GaSe (gallium monoselenide) in C2/m was studied in r2SCAN+rVV10, where its electron effective mass for density of states calculations equals 0.25 m_e, its effective electron mass m_n* in the direction of lowest mass equals 0.18 m_e, its electron effective mass in the heaviest direction equals 0.40 m_e, its splitting between the lowest and next conduction bands at the conduction band minimum equals 0.53 eV, its m*_DOS,h equals 1.39 m_e and its lowest hole effective mass in any crystal direction equals 0.35 m_e. Experimentally, GaSe (phase not stated) has an electron mass of 1.6 m_e (along c) and a hole mass of 0.5 m_e (density-of-states, approximate value, p-type, Hall constant).
Within DFT-r2SCAN, BaSnGe4 in P6/mmm is found to have a formation energy from the elements of -0.13 eV atom⁻¹.
Zn5N2Te2 in C2 was studied in DFT-r2SCAN, where its formation energy from the elements equals -0.20 eV atom⁻¹.
V2ZnC in P63/mmc was studied in DFT-PBEsol, where its line resistivity at 8 nm linewidth and 300 K (square cross-section) equals 72.3 μΩ cm.
PbSe (lead monoselenide) in Cmcm was studied in DFT-HSE06, where its theoretical energy band gap equals 1.33 eV. When PbSe (Fm-3m) is measured, the band gap is 0.27 eV (approximate).
Ir5Zn2GaB2 in P4/mbm was studied in DFT-r2SCAN, where its formation energy from the elements equals -0.33 eV atom⁻¹.
NaScTe2 in R-3m was studied in r2SCAN+rVV10, where its density ρ equals 4.72 g/cc, its energy above the convex hull of competing phases equals -95 meV atom⁻¹ and its cohesion energy equals 4.00 eV atom⁻¹.
BaSiSe3 in Cmc21 was studied in DFT-HSE06, where its theoretical energy band gap equals 2.48 eV.
LaTe3 (lanthanum tritelluride) in Cmcm was studied in anisotropic Eliashberg theory in PBEsol, where its anisotropic Eliashberg T_c equals 1.5 K.
Within DFT-r2SCAN, Lu(SeO3)F in P21/m is found to have an optical dielectric constant of 2.90, a min. optical phonon freq. (Γ point) of 47 cm-1 and a highest Γ-point phonon frequency including LO–TO splitting of 907 cm-1.
Within DFT-r2SCAN, TiBe2B2 in P-3m1 is found to have an electrical resistivity of a square nanowire 8 nm wide at 300 K (r2SCAN) of 18.5 μΩ cm.
Within DFT-PBEsol, SrIn3 in Pm-3m is found to have a density ρ of 6.66 g/cc and a density of states at the Fermi energy of 0.47 per eV per atom.
Within a calculation of effective masses (r2SCAN on HSE06's structure, without spin-orbit coupling), Na2GeTeO6 in R3 is found to have a lowest hole effective mass in any crystal direction of 13.66 m_e, a hole effective mass in the heaviest direction of 34.36 m_e, a splitting between the top two valence bands at the VBM of 0.16 eV, a smallest r²SCAN direct gap between the first and second conduction bands near the band edge of 3.21 eV and a minimum energy spacing between the highest and second-highest valence bands near the band edge of 0.01 eV.
Within r2SCAN+rVV10, BiSb3O6 in P-1 is found to have a mean atomic volume of 16.5 Å³ per atom.
Within DFT-r2SCAN, Rb2Au2Cd in Immm is found to have a ħω_p (minimum over directions) of 2.82 eV, an intraband plasma frequency maximised over crystal directions of 5.65 eV, an RMS Fermi velocity v_F,rms of 8.52 10⁵ m/s, a ρ_0λ of 19.7 10⁻¹⁶ Ω m², a ρ_0λ along the optimal transport axis of 15.2 10⁻¹⁶ Ω m² and a ρλ along the worst axis of 43.6 10⁻¹⁶ Ω m².
Within DFT-r2SCAN, RbNaSiO3 in Cmce is found to have a formation energy from the elements of -2.46 eV atom⁻¹.